crystal & symmetry & theory & result & expt. \\
\hline
Cu$_4$Ge$_{11}$Te$_{13}$ & Cm, no. 8 & DFT-HSE06 & calculated smallest direct band-gap energy E$_g$,dir 0.97 eV & - \\
Ca7Ge2Bi2 & R-3m & DFT-HSE06 & calculated smallest direct band-gap energy E$_g$,dir 1.36 eV & - \\
Cu$_5$V$_2$O$_8$ & P-1, no. 2 & r2SCANh & calculated smallest direct band-gap energy E$_g$,dir 0.79 eV; density ρ 4.81 g/cm³; energy relative to competing phases 38 meV/atom & - \\
Ce$_2$CdN$_2$Se$_2$ & P4$_2$/nmc, no. 137 & DFT-HSE06 & calculated smallest direct band-gap energy E$_g$,dir 1.91 eV & - \\
LiTl$_2$CoF$_6$ & Fm-3m, no. 225 & DFT-HSE06 & calculated smallest direct band-gap energy E$_g$,dir 2.07 eV & - \\
C$_2$H$_6$B$_2$F$_2$ & P-1, no. 2 & DFT-HSE06 & calculated smallest direct band-gap energy E$_g$,dir 4.70 eV & - \\
CdTe$_2$ & P-42$_1$m, no. 113 & DFT-HSE06 & calculated smallest direct band-gap energy E$_g$,dir 1.84 eV & - \\
CoAuO$_2$ & R-3m, no. 166 & r2SCAN+U & calculated smallest direct band-gap energy E$_g$,dir 1.58 eV & - \\
Bi$_{10}$Ti$_{12}$O$_{39}$ & P3, no. 143 & r2SCANh & calculated smallest direct band-gap energy E$_g$,dir 2.16 eV; calculated band gap with SOC 1.86 eV; density ρ 6.73 g/cm³; energy relative to competing phases 81 meV/atom & - \\
Os2TaAl & Fm-3m & DFT-HSE06 & calculated smallest direct band-gap energy E$_g$,dir 0.91 eV; density ρ 16.62 g/cm³; energy relative to competing phases -241 meV/atom & - \\
Bi$_2$O$_3$ (bismuth oxide) & I-43d, no. 220 & DFT-r2SCAN & calculated smallest direct band-gap energy E$_g$,dir 3.15 eV & Bi2O3 (β, tetragonal, P-421c): band gap 2.58 eV \\
CdAs$_4$ & P4$_1$2$_1$2, no. 92 & DFT-HSE06 & calculated smallest direct band-gap energy E$_g$,dir 0.93 eV & - \\